Within PBE, the (311) surface of fcc scandium is found to have a vacuum work function of 3.18 eV. As measured, Sc (hcp, P63/mmc) has a work function of 3.5 eV.
The (10-12) surface of hexagonal CaAuSb (P6$_{3}$/mmc, #194) was studied in PBE, where its vacuum work function equals 3.67 eV.
The (101) surface of tetragonal dimolybdenum nitride was studied in r2SCAN, where its vacuum work function equals 3.87 eV. As measured, Mo2N (phase not stated) has a work function of 5.33 eV.
The (110) surface of cubic PtZn (Pm-3m, #221) was studied in r2SCAN, where its vacuum work function equals 5.07 eV.
The (111) surface of CsCl-type LaIn (Pm-3m) was studied in r2SCAN, where its vacuum work function equals 3.43 eV.
The (211) surface of A15 Mo$_{3}$Sn was studied in r2SCAN, where its vacuum work function equals 4.30 eV.
Within r2SCAN, the (001) surface of monoclinic BaAcAg$_{2}$ (P2$_{1}$/m, #11) is found to have a vacuum work function of 2.42 eV.
The (0001) surface of rhombohedral Hf$_{5}$N$_{6}$ (R-3m, #166) was studied in r2SCAN, where its vacuum work function equals 5.72 eV.
Within r²SCAN+rVV10, the (10-14) surface of beta-molybdenum diboride is found to have a vacuum work function of 4.84 eV.
The (100) surface of PdTlPbBi (Cmc21) was studied in r²SCAN+rVV10, where its vacuum work function equals 4.11 eV.
The (0001) surface of hexagonal WPt$_{2}$ (P6$_{3}$/mmc, #194) was studied in r2SCAN, where its vacuum work function equals 4.53 eV.
The (112) surface of tetragonal LuBe$_{2}$B$_{2}$C (I4/mmm, #139) was studied in r2SCAN, where its vacuum work function equals 3.79 eV.
The (11-23) surface of hR24-tungsten triboride was studied in r2SCAN, where its vacuum work function equals 4.87 eV.
The (0001) surface of hexagonal Cs$_{2}$Pt$_{3}$CdTl$_{4}$ (P6/mmm, #191) was studied in r2SCAN, where its vacuum work function equals 1.23 eV.
The (111) surface of fcc niobium dihydride was studied in r²SCAN+rVV10, where its vacuum work function equals 4.26 eV.
The (100) surface of monoclinic Th$_{2}$TlC$_{2}$Te$_{2}$ (P2$_{1}$/c, #14) was studied in r²SCAN+rVV10, where its vacuum work function equals 3.68 eV.
The (001) surface of tetragonal BaSrSb (I4/mmm, #139) was studied in r²SCAN+rVV10, where its vacuum work function equals 1.55 eV.
The (10-17) surface of KZrSe2 (R-3m) was studied in r2SCAN, where its vacuum work function equals 2.19 eV.
Within r²SCAN+rVV10, the (001) surface of MoSi2-type Zr2Pd (I4/mmm) is found to have a vacuum work function of 4.37 eV.
The (001) surface of Ba2MgAl4Si (Pmmn) was studied in PBE, where its vacuum work function equals 1.87 eV.
Within r2SCAN, the (210) surface of orthorhombic YbRhGe (Pnma, #62) is found to have a vacuum work function of 3.55 eV.
Within r2SCAN, the (100) surface of orthorhombic Sr$_{2}$PdAs$_{2}$ (Immm, #71) is found to have a vacuum work function of 1.97 eV.
The (210) surface of LaRhSi (P213) was studied in r2SCAN, where its vacuum work function equals 3.53 eV.
The (111) surface of BaGe2 (P6/mmm) was studied in r²SCAN+rVV10, where its vacuum work function equals 3.31 eV.